Calculated properties

When neutral Cu at an interstitial site in monoclinic LaTl2P2S7 in C2/m (24-atom cell) is calculated with r2SCAN meta-GGA, the largest shift of a host atom is 0.606 Å.

We ran MS-PBEl on the (11-20) surface of KInSbH in R3m (13.6 Å film) and found that its ionization energy is 3.91 eV.

We ran r2SCAN+D3(BJ)-ATM on a neutral vacancy on the N sublattice in hexagonal Hf4ZnN2S in P-6m2 (32-atom cell) and found that its density of states within about 0.4 eV of the Fermi level is 0.393 states/eV per atom.

When Ga incorporated on the Al sublattice in cubic ScCu4Al in F-43m (1 in 4) is calculated with r2SCAN+D3(BJ)-ATM, the density of states within about 0.4 eV of the Fermi level is 0.236 states/eV per atom.

When trigonal Ba6NiCu (11-20) in P-31c (7.6 Å film) is calculated with SG4, the work function is 2.19 eV.

We ran PBEsol+D3 on Te substituting for I (next to 1 Ca and 2 Sr) in SrCaI4 in P2/m (1 in 16) (remark: doubtful: it includes the strain energy of another functional's geometry) and found that its substitution energy is 2.87 eV.

We ran HISS on trigonal Ca2SCl2 in P-3m1 and found that its hole mass (harmonic mean over directions) is 1.006 m_e.

We ran HSE06 hybrid DFT on the (11-20) surface of MgCd2Hg2Te5 in R3m (9.2 Å film) and found that its ionization energy is 5.68 eV.

We ran SOGGA on Sr6AuN in C2/m and found that its density of states within about 0.4 eV of the Fermi level is 0.786 states/eV per atom.

When the (10-11) surface of NiCu8Ga6 in R-3 (11.0 Å film) is calculated with DFT (PBEsol), the surface energy is 1.29 J/m2.

We ran SevenNet-l3i5 (machine-learned potential) on orthorhombic Sc6TeSe in Amm2 and found that its bulk modulus is 64 GPa.

We ran DFT-LDA on orthorhombic Rh3Pt4 in Fmmm and found that its density of states within about 0.4 eV of the Fermi level is 1.534 states/eV per atom.

When Pb incorporated on the Ga sublattice (site 1 of 3) in orthorhombic Y2RhNi3Ga4 in C222 (1 in 12) is calculated with optPBE-vdW, the density of states within about 0.4 eV of the Fermi level is 0.609 states/eV per atom.

When the (10-10) surface of Ca6AuSb2 in P-62m (21.3 Å film) is calculated with r2SCAN+SOC (remark: doubtful: the k-mesh, or the interpolation on it, may be too coarse), the density of states within about 0.2 eV of the Fermi level is 0.293 states/eV per atom.

We ran vdW-DF3-opt2 on La incorporated on the Hf sublattice in tetragonal Hf2Ge in I4/mcm (1 in 16) and found that its density of states within about 0.4 eV of the Fermi level is 0.526 states/eV per atom.

When tetragonal Pd8Sn in I4/mmm is calculated with vdW-DF-C09, the density of states within about 0.2 eV of the Fermi level is 1.035 states/eV per atom.

When cubic Ta2VFe in Pm-3m is calculated with PET-OMat-S (machine-learned potential), the shear modulus (Hill average) is 69.09 GPa, the Young's modulus (Hill average) is 185.7 GPa, the elastic constant C11 is 306.8 GPa, the elastic constant C12 is 144.4 GPa, the elastic constant C44 is 62.01 GPa and the highest zone-centre vibration of the computed cell is 289.9 cm⁻¹.

When cubic Rh2NiGe (110) in Fm-3m (6.2 Å film) is calculated with SOGGA, the work function is 4.86 eV.

We ran r2SCAN+D3(BJ) on trigonal Cd3HgS2Te2 (11-20) in P3m1 (4.4 Å film) and found that its electron affinity is 3.40 eV.

When In incorporated on the Ge sublattice in rhombohedral CaB2GeO6 in R-3 (1 in 4) is calculated with MACE-MPA-0 (machine-learned potential), the substitution energy is 1.02 eV.

When NiAlGe in F-43m is calculated with DFT (PBEsol), the density of states within about 0.4 eV of the Fermi level is 0.337 states/eV per atom.

We ran PET-OMAD-S (machine-learned potential) on a neutral Te vacancy (next to 2 Cd and 2 Mg) in MgCd2HgTe4 in Amm2 (32-atom cell, from the pure elements) and found that its formation energy is 2.66 eV.

We ran PET-MAD-S 1.6 (machine-learned potential) on As substituting for Ru in RuO2 in P42/mnm (1 in 8) and found that its substitution energy is 0.21 eV.

When a (0001) slab of hexagonal CdO (cadmium oxide) in P63/m (5.6 Å film) is calculated with HSE06 hybrid DFT, the mean distance to the nearest neighbour is 2.086 Å, the distance between the film's outermost nuclei is 3.705 Å and the shortest distance between two atoms is 2.072 Å.